Calculated properties

Calculations on a Ru atom (in C7H11Ru; bonded to 5 C, and to 2 O of the surface) of the adsorbed product of the step O-H* + Ru(EtCp)(dmpd) → O-Ru(dmpd)* + EtCpH (dmpd = 2,4-dimethylpentadienyl) on α-cristobalite SiO2(101) slab with single (Q3) silanols at a coverage of 4.9 nm⁻² (coverage 0.61 per nm²) with PBEsol ΔSCF on r2SCAN+rVV10 geometries (remark: not checked against measurements; the product may have lower forms; less sure for a transition metal in a compound) yield a core-level Ru 3d5/2 binding-energy shift (relative to Ru bonded to 10 C in gaseous Ru(EtCp)(dmpd)) of 0.82 eV.
With B3LYP-D4/C-PCM, we obtain for Si-N bond breaking in silicon nitride (modeled by the cluster Si(NH2)2(OH)-NHSiH3) by an aqueous F⁻/NH4⁺ etchant (3 further explicit waters, etchant at 1 mol/L, its parts already together, associative path) (remark: this method missed its lab check; probably overstates the barrier, as another protonated group would leave first; ωB97M-V's Si-N barriers are far below those from measured etch rates) a Gibbs energy rise at 25 °C (between the two points that set ωB97M-V's barrier) of 45.8 kJ/mol.
With r2SCAN+rVV10, we obtain for a substrate-free HfO2 film with a thickness of 8 cation layers, cut parallel to the (011) plane of the polar Pca21 crystal (polar axis c, with 1 × (O replaced by NH) on each face per 37 Å² cell) (remark: the same calculation in HSE06 missed its lab check; it may have no barrier to the lower form; sensitive to the arrangement of H; only metastable; the k-mesh can miss a band edge) an ionisation energy (from the bulk band edge, polarization's positive face) of 5.55 eV and an ionisation energy (from the bulk band edge, polarization's negative face) of 6.84 eV.
Calculations on a Ga atom (bonded to 5 O; 3.68 Å from the defect) at an O vacancy (charge 0; the missing O was bonded to 3 Ga; nearest metals Ga at 1.5 Å, Ga at 1.6 Å, Ga at 2.5 Å, Ga at 3.3 Å and Ga at 3.3 Å) in amorphous-phase Ga2O3 with r²SCAN (remark: not checked against measurements; a learned potential made the glass; with the core hole its sign may differ) yield an initial-state Ga 1s binding-energy shift (relative to its element's mean in the defect-free film) of 0.21 eV and an initial-state Ga 1s binding-energy shift (relative to the same atom without the defect) of 0.07 eV.
Calculations on the reaction Ir(acac)(CO)2* → Ir(acac)(CO)* + CO* on Ir(111) (acac: acetylacetonate) with harmonic transition-state theory on r2SCAN+rVV10//rev-vdW-DF2 (remark: the same calculation in rev-vdW-DF2 missed its lab check on barriers) yield a log10 of the forward rate constant in s⁻¹ (200 °C) of 8.3, a log10 of the forward rate constant in s⁻¹ (300 °C) of 8.9, a log10 of the forward rate constant in s⁻¹ (400 °C) of 9.4, a log10 of the backward rate constant in s⁻¹ (300 °C, per site at unit coverages) of 7.6 and a log10 of the reaction probability per collision from the gas (300 °C) of 0.0.
With ωB97M-V//ωB97X-D3(BJ), we obtain for gaseous SiMe3Cl (name: chlorotrimethylsilane) a C 2p share of the orbital emptied by vertical ionization of 44 %, a Cl 3p share of the orbital emptied by vertical ionization of 40 %, a Si 3p share of the orbital emptied by vertical ionization of 6 %, a H 1s share of the orbital emptied by vertical ionization of 5 % and a root-mean-square radius of the orbital emptied by vertical ionization of 2.0 Å.
With HISS, we obtain for Zn_Al in wurtzite aluminum nitride (P63mc, #186) (net spin 1 μB at charge 0 and 0 μB at charge -1) (remark: such values missed their lab check) a vertical emission energy if radiative (electron capture at charge 0) of 4.33 eV, a vertical photoionization energy (electron release from charge -1) of 6.11 eV, a vertical emission energy if radiative (hole capture at charge -1) of 0.51 eV and a vertical photoionization energy (hole release from charge 0) of 2.29 eV.
Calculations on an O atom (bonded to 4 In; 3.26 Å from the defect) (the higher in coupling of 2 such) at an O vacancy (charge +2; the missing O was bonded to 4 In; nearest metals In at 2.2 Å, In at 2.5 Å, In at 2.9 Å, In at 3.0 Å and In at 3.6 Å) in amorphous-phase In2O3 with HSE06 on r2SCAN geometries (remark: such values missed their lab check; a learned potential made the glass) yield a quadrupole coupling C_Q of ¹⁷O of 3.35 MHz.
With rev-vdW-DF2, we obtain for the reaction 7 Al(C2H5)3(g) + TiF4(g) → Al3Ti(s) + 4 Al(C2H5)2F(g) + 13 C2H4(g) + 13/2 H2(g) (remark: this method missed its lab check, putting depositions too far uphill) an electronic reaction energy of 9.91 eV, a reaction free energy with each gas at 1 bar (200 °C) of -1.49 eV, a reaction free energy with each gas at 1 bar (300 °C) of -3.49 eV and a reaction free energy with each gas at 1 bar (400 °C) of -5.47 eV.
Calculations on an ordered monolayer of the carboxylic acid C9H18O2 (R-COOH → RCOO* + ½ H2, R = octyl) on pristine W(110) (4.72 molecules per nm², 1 per cell) with BEEF-vdW on rev-vdW-DF2 geometries (remark: this kind of calculation missed its lab check; such changes were mostly too negative) yield a change in work function on coating of -2.16 eV.
Calculations on wurtzite AlN with Sc on 50% of the cation sites ((0001) film at 0% biaxial strain, one quasi-random Al24Sc24N48 cell) with r²SCAN (remark: not checked against measurements) yield a lattice constant a of 3.377 Å and a lattice constant c of 4.880 Å.
Calculations on Au_i in β-silicon nitride (charge -2, spin 1/2, about Cs symmetry, nucleus: Au with 4 Si at 2.54 to 2.68 Å and 7 N at 2.65 to 2.88 Å, part of the defect, 2.68 Å from the atom with the most spin) with PBEsol on HSE06 geometries (remark: transition-metal guests' couplings missed their lab check; this charge is never the stable one) yield an isotropic ¹⁹⁷Au hyperfine coupling a of 238 MHz and an axial ¹⁹⁷Au hyperfine coupling b (A∥ = a + 2b) of 3.14 MHz.
With rev-vdW-DF2, we obtain for the splitting of CH2OH* into CH2* and OH* on the Mo3Si(110) surface with silicon as the outermost layer (remark: this method missed its lab check) an activation barrier from the adsorbed reactant of 0.50 eV.
Calculations on the reaction PH3(g) + H* → PH2* + H2(g) (exchange with a surface group; the two bonds swap partners) at a surface Si atom on H-covered Si(001)-2×1, strained by −3.0% in its plane (2.22 nm² cell) with ωB97M-V//r2SCAN+rVV10 with a CCSD(T) cluster correction (remark: not checked against measurements) yield an adsorption energy before reaction (negative if bound) of -0.23 eV, a reaction energy (from the separated reactants to the separated products) of -0.24 eV, a reaction energy (from the separated reactants to the adsorbed products, before desorption) of -0.27 eV and a desorption energy of the gaseous product of 0.03 eV.
Calculations on the exit-channel complex of the gas-phase MoCl5 + BH3 → MoHCl4 + BH2Cl ligand exchange (doublet) with ωB97X-V yield a Mo-B distance (additional bond between the two reactants) of 2.61 Å, a Mo-B Mayer bond order (additional bond between the two reactants) of 0.21, a Mo-H distance (additional bond between the two reactants) of 1.85 Å, a Mo-H Mayer bond order (additional bond between the two reactants) of 0.39, a Cl-B distance (additional bond between the two reactants) of 1.95 Å and a Cl-B Mayer bond order (additional bond between the two reactants) of 0.72.
Calculations on wurtzite Al0.67Sc0.33N with Zn on 6.25% of the cation sites and compensating vacancies on 2.08% of the N sites (stress-free, one quasi-random Al29Sc16Zn3N47 cell) with HSE06 (remark: the same calculation in r2SCAN+rVV10 missed its lab check) yield an optical permittivity perpendicular to c of 4.84 and an optical permittivity along c of 5.08.
Calculations on a Ga atom (neighbours O at 1.81, 1.81 and 1.83 Å; nearest metal Ga at 2.76 Å; 2.3 Å from the defect) at an O vacancy (charge +1; the missing O was bonded to 4 Ga; nearest metals Ga at 1.9 Å, Ga at 2.3 Å, Ga at 2.3 Å, Ga at 2.4 Å and Ga at 3.2 Å) in a-InGaO (In:Ga = 1:2) with HSE06 on r2SCAN geometries (remark: a learned potential made the glass; this form is never the stable one in HSE06) yield a net s spin on the atom (in its PAW sphere) of 0.008 electrons, a net p spin on the atom (in its PAW sphere) of 0.040 electrons and a net d spin on the atom (in its PAW sphere) of 0.023 electrons.
With optB88-vdW//rev-vdW-DF2, we obtain for the surface reaction Ti(NH2)Br_ads → Ti(NH2)_ads + Br_ads on TiN(100), N/Ti termination (remark: this method puts whole depositions too far uphill) a reaction energy (each species adsorbed separately) of 1.51 eV.
Calculations on a SrTiO3/CaHfO3 superlattice (perovskite structure, (110) orientation) (1 and 1 cation planes in turn, stress-free, space group Ccc2, pseudocubic axes a ≤ b, single domain at 0 K and fixed strain) with r2SCAN+rVV10 with PBEsol's Born charges and ε∞ (remark: this method missed its lab check; the cell is polar, so this may be a frozen ferroelectric's response; omits the quantum motion that keeps real SrTiO3 non-polar) yield a mean static permittivity of 33.7, a static permittivity normal to the layers of 41.8, a static permittivity along a of 39.4, a static permittivity along b of 39.4 and a static permittivity along c of 22.3.
Calculations on TiCl4(ads) on clean Rh(111) (coverage 1.01 per nm², intact) with r2SCAN+rVV10 yield a net Bader charge on the adsorbate of -0.52 e and a work function change on adsorption of -0.25 eV.
With GGA-PBEsol, we obtain for Ga on Si's site in MoSi2 (I4/mmm) (remark: not checked against measurements) a formation energy relative to that of Ga's most stable site (extreme Mo-rich limit, where a native defect costs no energy) of 0.00 eV, a formation energy relative to that of Ga's most stable site (extreme Si-rich limit, where a native defect costs no energy) of 0.99 eV and a formation energy relative to that of Ga's most stable site (chemical potentials midway between their two extremes) of 0.00 eV.
With ωB97M-V//PBE0-D3(BJ), we obtain for the gas-phase reaction RuHF5 → RuF4 + HF (remark: not checked against measurements; a species has a lower, rearranged form) a reaction enthalpy at 298 K of -240.1 kJ/mol, a Gibbs energy of reaction at 298 K and 1 bar of -281 kJ/mol, a Gibbs energy of reaction at 500 K and 1 bar of -309 kJ/mol and a Gibbs energy of reaction at 700 K and 1 bar of -336 kJ/mol.
Calculations on Cu_Al in zinc-blende aluminum arsenide (F-43m, #216) (charge -2, no free-carrier scattering, 1e20 defects/cm³) with HSE06 (partly with r2SCAN force constants) + T-matrix and Boltzmann transport (remark: the same calculation in r2SCAN missed its lab check on dopants that give free carriers) yield a mean phonon-defect scattering rate from the mass change alone (0.5 THz) of 0.0038 ns⁻¹, a mean phonon-defect scattering rate from the mass change alone (1 THz) of 0.074 ns⁻¹, a mean phonon-defect scattering rate from the mass change alone (1.5 THz) of 0.53 ns⁻¹, a mean phonon-defect scattering rate from the mass change alone (2 THz) of 3.3 ns⁻¹, a mean phonon-defect scattering rate from the mass change alone (3 THz) of 19 ns⁻¹ and a mean phonon-defect scattering rate from the mass change alone (4 THz) of 11 ns⁻¹.
Calculations on the gas-phase dissociation TeH(OMe) → TeH + OCH3 with r2SCAN-D4//ωB97X-D3(BJ) (remark: not checked against measurements) yield a bond dissociation energy at 0 K of 1.81 eV.